| Compound | Space group | Case | Method | Remark | Result |
|---|---|---|---|---|---|
| ZnTe | F-43m | Si on Zn's site, neutral, Si relaxed off the site, like an interstitial beside a vacancy, 1e20 defects/cm³ | PBEsol (partly with r2SCAN force constants) + T-matrix and Boltzmann transport | the same calculation in r2SCAN missed its lab check | avg. phonon-defect scattering rate (ΔIFC only, f = 0.5 THz) 0.21 ns⁻¹; avg. phonon-defect scattering rate (ΔIFC only, f = 1 THz) 8.9 ns⁻¹; avg. phonon-defect scattering rate (ΔIFC only, f = 1.5 THz) 58 ns⁻¹; avg. phonon-defect scattering rate (ΔIFC only, f = 2 THz) 65 ns⁻¹ |
| wurtzite ZnO | P6<sub>3</sub>mc | antimony replacing zinc (Sb<sub>Zn</sub>), q = +2, 1 unpaired spin, defect density 1e20 cm⁻³, without phonon-carrier scattering | r2SCAN + T-matrix and Boltzmann transport | this method missed its lab check on dopants that give free carriers; the defect's scattering is probably a little low; leaves out scattering by the defect's spin or reorientation | avg. phonon-defect scattering rate (ΔIFC only, f = 1.5 THz) 310 ns⁻¹; avg. phonon-defect scattering rate (ΔIFC only, f = 2 THz) 110 ns⁻¹; avg. phonon-defect scattering rate (ΔIFC only, f = 3 THz) 69 ns⁻¹; avg. phonon-defect scattering rate (ΔIFC only, f = 4 THz) 59 ns⁻¹ |